Simulation summary

When the (Sb<sub>Ge</sub> + V<sub>Ge</sub>) complex in diamond-cubic Ge (at the measured lattice, charge -1, spin 1, about C3v symmetry, nucleus: Ge with 4 Ge at 2.45 to 2.50 Å, 2.5 Å from the atom with the most spin, mean of 6 alike) is calculated with HSE (remark: the ground state is unsure; probably depends on the cell's size; the isotropic part lacks core polarization), the ⁷³Ge principal hyperfine coupling constant of smallest magnitude is -4.66 MHz, the germanium-73 hyperfine tensor eigenvalue with the middle absolute value is -5.04 MHz and the germanium-73 hyperfine interaction along the principal axis of strongest coupling is -9.39 MHz.

When the (Ga<sub>Ge</sub> + Si<sub>Ge</sub>) complex in rutile GeO<sub>2</sub> (P4<sub>2</sub>/mnm) (charge 0, spin 1/2, about Cs symmetry, nucleus: Ge with 6 O at 1.88 to 1.93 Å, 4.29 Å from the atom with the most spin) is calculated with HSE (remark: the isotropic part lacks core polarization), the ⁷³Ge principal hyperfine coupling constant of smallest magnitude is 0.97 MHz, the germanium-73 hyperfine tensor eigenvalue with the middle absolute value is 0.98 MHz and the germanium-73 hyperfine interaction along the principal axis of strongest coupling is 1.01 MHz.